Computed values

formula  space group  case  functional  result  experimental value
ClGe2Si7  R-3m, rhombohedral  -  r²SCAN+rVV10  density 2.92 g/cm³; energy relative to competing phases 24 meV atom⁻¹; E_coh 4.48 eV/atom  -
2H-Te2W  -  -  r²SCAN+rVV10  density 9.42 g/cm³; energy relative to competing phases 32 meV atom⁻¹; E_coh 4.52 eV/atom  Te2W (Pmn21): density = 9.43 g/cm³
FeNiO5P  Pnma, orthorhombic  -  r²SCAN+U  density 4.33 g/cm³; energy relative to competing phases -19 meV atom⁻¹  -
LiMgP  R-3m, rhombohedral  -  LAK  density 1.91 g/cm³  -
CdO3P  R-3, rhombohedral  -  r²SCAN+rVV10  density 4.86 g/cm³; energy relative to competing phases 270 meV atom⁻¹; E_coh 4.47 eV/atom  -
K3P7S19  P1, triclinic  -  r²SCAN+rVV10  density 2.25 g/cm³; energy relative to competing phases 33 meV atom⁻¹; E_coh 3.43 eV/atom  -
cubic O3Re  -  -  PBE  density 7.23 g/cm³; energy relative to competing phases -130 meV atom⁻¹; E_coh 5.98 eV/atom; Fermi-level density of states 0.22 per eV per atom  density = 7.38 g/cm³ (D0_9)
B2MnO6Si  R-3, rhombohedral  -  r²SCAN+U  density 3.84 g/cm³  -
AsCdTl  P4/nmm, tetragonal  -  r²SCAN+rVV10  density 8.35 g/cm³; E_coh 2.35 eV/atom; Fermi-level density of states 0.079 per eV per atom  -
AlRh2Ti  I4/mmm, tetragonal  -  r2SCAN  density 8.31 g/cm³; energy relative to competing phases -62 meV atom⁻¹; E_coh 5.87 eV/atom; Fermi-level density of states 0.31 per eV per atom  -
Cl6CoCs2Hg  Fm-3m, cubic  -  r²SCAN+rVV10  density 4.61 g/cm³; energy relative to competing phases 19 meV atom⁻¹; E_coh 3.07 eV/atom  -
Fe3V  Fm-3m, cubic  -  PBE  density 7.79 g/cm³; energy relative to competing phases -31 meV atom⁻¹; E_coh 5.16 eV/atom; Fermi-level density of states 0.56 per eV per atom  -
Be2C2W  P-3m1, trigonal  -  r2SCAN  density 9.25 g/cm³; energy relative to competing phases 83 meV atom⁻¹; E_coh 6.32 eV/atom; Fermi-level density of states 0.05 per eV per atom  -
KV4O8  C2/m  -  r²SCAN+U  density 4.22 g/cm³; energy relative to competing phases -2 meV atom⁻¹  -
Mg2Ru5Sn3  P4/mmm, tetragonal  -  r2SCAN  density 9.53 g/cm³; E_coh 4.52 eV/atom; Fermi-level density of states 0.666 per eV per atom  -
CuVCl3  P-6c2  -  r²SCAN+rVV10  density 3.61 g/cm³; energy relative to competing phases 74 meV atom⁻¹; E_coh 3.88 eV/atom  -
TiTaTc  P3m1  -  r2SCAN  density 11.22 g/cm³; energy relative to competing phases 109 meV atom⁻¹; E_coh 6.62 eV/atom; Fermi-level density of states 0.91 per eV per atom  -
spinel CdHo2S4  -  -  r²SCAN+rVV10  density 5.47 g/cm³; energy relative to competing phases 4 meV atom⁻¹  density = 5.28 g/cm³ (spinel, directly measured density)
AlAsZr4  I422, tetragonal  -  r2SCAN  density 6.38 g/cm³; energy relative to competing phases -17 meV atom⁻¹; E_coh 5.63 eV/atom; Fermi-level density of states 0.43 per eV per atom  -
Cl2SSe4  C2, monoclinic  -  r²SCAN+rVV10  density 3.67 g/cm³; energy relative to competing phases 53 meV atom⁻¹; E_coh 2.50 eV/atom  -
F5Pa  R32, rhombohedral  -  r2SCAN  density 4.37 g/cm³; E_coh 5.71 eV/atom  F5Pa (tetragonal, I-42d): density = 6.28 g/cm³
HfIr3  Pm-3m, cubic  -  PBE  density 20.07 g/cm³; energy relative to competing phases -207 meV atom⁻¹; E_coh 7.88 eV/atom; Fermi-level density of states 0.75 per eV per atom  -
F4MnPd  P2_1/c, monoclinic  -  r²SCAN+U  density 5.35 g/cm³; energy relative to competing phases 17 meV atom⁻¹  -
HMnN  P4/nmm, tetragonal  -  r²SCAN+rVV10  density 3.90 g/cm³; E_coh 3.97 eV/atom  -
VZn3  Pm-3m, cubic  spin polarization neglected  r2SCAN  density 7.60 g/cm³; E_coh 2.35 eV/atom; Fermi-level density of states 0.45 per eV per atom  -
CeMo3Ru3B5  P-6  -  r2SCAN  density 8.87 g/cm³; energy relative to competing phases 322 meV atom⁻¹; E_coh 6.10 eV/atom; Fermi-level density of states 0.75 per eV per atom  -
HfO6Zr2  P2_1/c, monoclinic  -  r2SCAN  density 7.35 g/cm³; energy relative to competing phases 73 meV atom⁻¹; E_coh 7.55 eV/atom  -
F6GaNaTl2  Fm-3m, cubic  -  r²SCAN+rVV10  density 7.05 g/cm³; energy relative to competing phases -40 meV atom⁻¹; E_coh 4.07 eV/atom  -
AgBiS2  R-3m  -  r²SCAN+rVV10  density 7.23 g/cm³; energy relative to competing phases -3 meV atom⁻¹; E_coh 3.30 eV/atom  AgBiS2 (matildite, P-3m1): density = 6.9 g/cm³ (measured density)
AgInTe2  R-3m, rhombohedral  -  r2SCAN  density 7.29 g/cm³; energy relative to competing phases 115 meV atom⁻¹; E_coh 2.71 eV/atom; Fermi-level density of states 0.54 per eV per atom  AgInTe2 (I-42d): cohesive energy = 2.68 eV per atom (heat of atomization); AgInTe2 (chalcopyrite, I-42d): density = 6.12 g/cm³ (X-ray)
BiCuF6  R-3, rhombohedral  -  r2SCAN  density 5.59 g/cm³; E_coh 3.54 eV/atom  -
BaMnO2  R-3m, rhombohedral  -  r²SCAN+U  density 6.03 g/cm³  -